Calculated properties

HSE06 on r2SCAN geometries gives interstitial He at the core of the 90° Shockley partial dislocation with C core atoms in SiC (silicon carbide) (space group F4̄3m, #216) (Burgers vector 1/6⟨112⟩, line along ⟨110⟩, glide plane (111), core structure: glide set, with the double-period reconstruction, one defect per 12.3 Å of line) (remark: the same calculation in r2SCAN missed its lab check in Si) a binding energy to the dislocation (positive if they attract, Fermi level 0.55 eV above the valence band) of 1.15 eV and a binding energy to the dislocation (positive if they attract, Fermi level 2.23 eV above the valence band) of 1.15 eV.